DFT results

| Crystal | Symmetry | Case | Theory | Remark | Result |
|---|---|---|---|---|---|
| Mo2O3 | R-3c, No. 167 | +1.5% [11-20] uniaxial strain | HSE12s | - | computed band gap Eg 0.00 eV |
| Sr3Ca3As4P2 | P-62m, No. 189 | - | DFT (PBEsol) | - | Hill shear modulus 28.00 GPa; Hill Young's modulus EH 70.50 GPa; elastic constant C11 84.38 GPa; elastic constant C12 33.82 GPa; elastic constant C13 28.99 GPa; elastic constant C33 86.01 GPa |
| AlB2P2Sb | P3m1, No. 156 | - | MVS | - | computed band gap Eg 0.63 eV |
| Sn3SSe5 | R3 | +2.4% shear strain between [1-100] and [11-20] | r2SCAN+D3(BJ) | - | total energy per atom referenced to zero strain 1.945 meV per atom; τ_shear 1.008 GPa |
| ScTaN2O | Pmc21 | - | MACE-MPA-0 (machine-learned potential) | - | lowest Γ-point phonon frequency excluding acoustic modes (imaginary reported as negative) 106.6 cm^-1 |
| Ta5Pd2 | I4/mmm, No. 139 | - | HSE06 hybrid DFT | - | formation enthalpy -0.30 eV/atom |
| SrLa2PbO6 | R-3, No. 148 | - | PBEsol0 | - | computed band gap Eg 4.57 eV |
| CdZn3Te4 | P3m1, No. 156 | - | r2SCAN+D3(BJ) | - | atomic volume 29.6 Å³ per atom |
| MnGeO3 | Pmma, No. 51 | - | r2SCAN+rVV10 | not the ground state | lowest Γ-point phonon frequency excluding acoustic modes (imaginary reported as negative) -30.45 cm^-1 |
| Ta2Mo | P4/mmm | - | DFT (PBEsol) | - | out-of-plane (c-axis) ρλ product 10.99 10⁻¹⁶ Ω m² |
| MgAl2SnAs4 | I-42m | - | r2SCAN meta-GGA | - | atomic volume 25.1 Å³ per atom |
| Zn3Cd | Pm-3m, No. 221 | - | DFT (PBEsol) | doubtful | average Fermi velocity 13.05 10⁵ m/s |
| Si3GeS8 | I-42m, No. 121 | - | HSE06+D3(BJ) | - | B0 39 GPa |
| MgZn4S4Te | R3m, No. 160 | - | MACE-MPA-0 (machine-learned potential) | - | lowest Γ-point phonon frequency excluding acoustic modes (imaginary reported as negative) 31.96 cm^-1 |
| Ca3PbSe4 | Pmmm, No. 47 | - | DFT (PBEsol) | - | atomic volume 26.2 Å³ per atom |
| Sr2CaF6 | Immm, No. 71 | - | r2SCAN meta-GGA | - | computed band gap Eg 7.65 eV |